First-principles data

Formula  Symmetry  Method  Nearest neighbours (Np–O) [Å]  Nearest neighbours (Zn–O) [Å]  Nearest neighbours (Y–O) [Å]
trigonal YZnNpO6  P-31c  DFT (r2SCAN)  2.02  2.10  2.29